First-principles data

formula & system & method & remark & result \\
\hline
OH-terminated amorphous InGaZnO₄ (6.9 OH nm⁻²) & Cl atom (in BClHO; bonded to B; accepting an H bond from O) of the adsorbed product of the step O-BCl2* + H2O → O-BCl(OH)* + HCl (earlier: BCl3 binds at O-H and loses Cl as HCl), areal coverage of 0.86 per square nanometer & PBEsol ΔSCF on r2SCAN+rVV10 geometries & its lab check passed, but had no case like this; one small patch, and a learned potential made the glass; the surface is metastable, as it has a lower form; the product may have lower forms & binding energy E_b of the chlorine 2p3/2 level with respect to the vacuum level of the surface without adsorbates (calibrated to one measured line) 204.26 eV \\
hydroxylated MgO(111), with 13.1 bridging OH per nm² & Cl atom (bonded to B; accepting 2 H bonds from O; one of 3 alike) of intact adsorbed BCl3, coverage 1.09 per nm² & HSE06 ΔSCF on r2SCAN+rVV10 geometries & its lab check passed, but had no case like this; a bond of the surface opens & binding energy E_b of the chlorine 2p3/2 level with respect to the vacuum level of the surface without adsorbates (calibrated to one measured line) 201.64 eV \\
clean anatase TiO₂(101) & Cl atom (bonded to Al) of intact adsorbed AlCl3, areal coverage of 0.86 per square nanometer & r2SCAN ΔSCF on r2SCAN+rVV10 geometries & its lab check passed, but had no case like this & binding energy E_b of the chlorine 2p3/2 level with respect to the vacuum level of the surface without adsorbates (calibrated to one measured line) 204.23 eV \\
Ru(0001) slab with an ordered (2×2) overlayer of O adatoms in threefold hcp positions (¼ monolayer) & Cl atom (bonded to Ga, and to Ru of the surface) of intact adsorbed GaCl3, areal coverage of 0.99 per square nanometer & RPBE ΔSCF on r2SCAN+rVV10 geometries & its lab check passed, but had no case like this; at best metastable, as a reacted form is lower & Cl 2p3/2 core-level binding energy relative to E_F (calibrated against one experimental peak) 198.81 eV \\
bare cubic TaN(100), distorted & Cl atom (in ClMoO2; bonded to Mo) of the adsorbed product of the step MoO2Cl2 → MoO2Cl* + Cl*, coverage 0.65 per nm² & PBEsol ΔSCF on r2SCAN+rVV10 geometries & its lab check passed, but had no case like this; the thin slab distorts; the surface is metastable, as it has a lower form; the program warned about the relaxation's electronic state; the slab is probably too thin, so it may be 0.4 eV off; the product may have lower forms & Cl 2p3/2 core-level binding energy relative to E_F (calibrated against one experimental peak) 198.23 eV \\
bare Al(111) surface & Cl atom (bonded to 2 Al of the surface; one of 2 alike) of the adsorbed product of the step WCl4* → WCl3* + Cl* (earlier: WCl5 dissociates at its bond to Cl), areal coverage of 0.91 per square nanometer & PBEsol ΔSCF on r2SCAN+rVV10 geometries & its lab check passed, but had no case like this; the product may have lower forms & Cl 2p3/2 core-level binding energy relative to E_F (calibrated against one experimental peak) 199.12 eV \\
Ge(100)-(2×1):H,SH with one of each on every dimer and all SH along the same edge of the row & Cl atom (in Cl3Ti; bonded to Ti; accepting an H bond from S; one of 3 alike) of the adsorbed product of the step S-H* + TiCl4 → S-TiCl3* + HCl, areal coverage of 0.78 per square nanometer & PBEsol ΔSCF on r2SCAN+rVV10 geometries & its lab check passed, but had no case like this; the product may have lower forms; less sure, as electrons probably drifted into a level that the hole pulls down & binding energy E_b of the chlorine 2p3/2 level with respect to the vacuum level of the surface without adsorbates (calibrated to one measured line) 204.09 eV \\
bare w-ZnO(10-10) & Cl atom (in Cl2Si; bonded to Si; one of 2 alike) of the adsorbed product of the step SiCl3* → SiCl2* + Cl* (earlier: Si2Cl6 dissociates at its bond to SiCl3; SiCl3 = trichlorosilyl), areal coverage of 0.75 per square nanometer & PBEsol ΔSCF on r2SCAN+rVV10 geometries & its lab check passed, but had no case like this; the product may have lower forms & binding energy E_b of the chlorine 2p3/2 level with respect to the vacuum level of the surface without adsorbates (calibrated to one measured line) 205.45 eV \\
bare Cu(100) surface & Cl atom (in Cl5Si2; bonded to Si; Cl-Si 2.09 Å; one of 2 alike) of reacted Si2Cl6 (split into Cl5Si2 (on Cu) and Cl (on Cu)), areal coverage of 0.99 per square nanometer & PBEsol ΔSCF on r2SCAN+rVV10 geometries & its lab check passed, but had no case like this; other products may be lower & Cl 2p3/2 core-level binding energy relative to E_F (calibrated against one experimental peak) 199.00 eV \\
OH-terminated amorphous HfO₂ (6.7 OH nm⁻²) & Cl atom (bonded to W, and to Hf of the surface) of intact adsorbed WCl6, areal coverage of 0.84 per square nanometer & r2SCAN ΔSCF on r2SCAN+rVV10 geometries & its lab check passed, but had no case like this; one small patch, and a learned potential made the glass; at best metastable, as a reacted form is lower; a bond of the surface opens & binding energy E_b of the chlorine 2p3/2 level with respect to the vacuum level of the surface without adsorbates (calibrated to one measured line) 202.45 eV \\
Si₀.₅Ge₀.₅(100)-(2×1):Cl with one Cl per dimer atom & surface Cl atom (bonded to Mg of the adsorbate; 0.5 Å above the adsorbate-free surface's top heavy atom) beside reacted MgCp2 (turned into C10H10ClMg (with Cl from the slab, on Cl and Si)), areal coverage of 0.82 per square nanometer & HSE06 ΔSCF on r2SCAN+rVV10 geometries & its lab check passed, but had no case like this; one random arrangement of the alloy; other products may be lower & binding energy E_b of the chlorine 2p3/2 level with respect to the vacuum level of the surface without adsorbates (calibrated to one measured line) 203.12 eV \\
bare W(110) surface & Cl atom (bonded to 3 W of the surface; one of 2 alike) of the adsorbed product of the step TiCl3* → TiCl2* + Cl* (earlier: TiCl4 dissociates at its bond to Cl), areal coverage of 0.88 per square nanometer & RPBE ΔSCF on r2SCAN+rVV10 geometries & its lab check passed, but had no case like this; the product may have lower forms & Cl 2p3/2 core-level binding energy relative to E_F (calibrated against one experimental peak) 199.55 eV \\